First-principles data

Calculations on Lu2ZrO5 [Cmcm] with r2SCAN yield a density of 7.24 g/cm^3, an energy above the lowest-energy combination of other phases of 37 meV per atom and a cohesive energy (E_coh) of 7.36 eV per atom.
With r²SCAN+U, we obtain for GaTi3O6 [P-1, no. 2] a density of 4.46 g/cm^3, an energy above the lowest-energy combination of other phases of 74 meV per atom and an electronic DOS g(EF) of 0.10 per eV per atom.
Calculations on Ti3SiO8 [P21/c, no. 14] with HSE06 yield a magnetic moment of 0.00 Bohr magnetons per atom.
With r2SCAN, we obtain for Sr3YScAs4 [Pnma] a density of 4.35 g/cm^3, an energy above the lowest-energy combination of other phases of 73 meV per atom and a cohesive energy (E_coh) of 4.23 eV per atom.
With r2SCAN, we obtain for Ca2Y3Co5C5 [P42, no. 77] a density of 4.99 g/cm^3, an energy above the lowest-energy combination of other phases of 96 meV per atom, a cohesive energy (E_coh) of 5.40 eV per atom and an electronic DOS g(EF) of 0.54 per eV per atom.
With r2SCAN, we obtain for SrAu5Al2As [P1, no. 1] a density of 11.27 g/cm^3, an energy above the lowest-energy combination of other phases of 62 meV per atom, a cohesive energy (E_coh) of 3.73 eV per atom and an electronic DOS g(EF) of 0.23 per eV per atom.
With HSE06+D3, we obtain for GeSb2Se5 [P-1, no. 2] an enthalpy of formation of -0.28 eV per atom.
Calculations on Ni2MnGeO6 [Pna21, no. 33] with r²SCAN+U yield an atomic volume of 10.0 Å^3/atom.
Calculations on Cr2NbO6 [P2/c, no. 13] with r²SCAN+U yield an atomic volume of 11.4 Å^3/atom.
With r2SCAN, we obtain for HfPtSi [Pnma, no. 62] a G-modulus of 111 GPa and a Young's modulus of elasticity of 281 GPa.
Calculations on CuAsF5 [P21/m, no. 11] with r²SCAN+rVV10 yield an enthalpy of formation of -1.95 eV per atom.
With r2SCAN, we obtain for ZnCr4N3 [C2/m, no. 12] a magnetic moment of 0.00 Bohr magnetons per atom.